Calculated properties

Ti2Nb2GaC3 (P63/mmc)
functional: DFT-r2SCAN
Nb quadrupolar coupling constant C_Q (absolute value): 11.9 MHz
highest pure quadrupole resonance frequency of niobium: 1.98 MHz
zz component of the Ga electric-field-gradient tensor in its principal axis system: -14.3 ×10²¹ V/m²
Ga-site field-gradient asymmetry parameter: 0.00
Ga quadrupolar coupling constant C_Q (absolute value): 58.9 MHz
highest pure quadrupole resonance frequency of gallium: 29.5 MHz

LaCuTe2 (P21/c)
functional: r2SCAN+rVV10
Cu quadrupolar coupling constant C_Q (absolute value): 3.65 MHz
highest pure quadrupole resonance frequency of copper: 2.08 MHz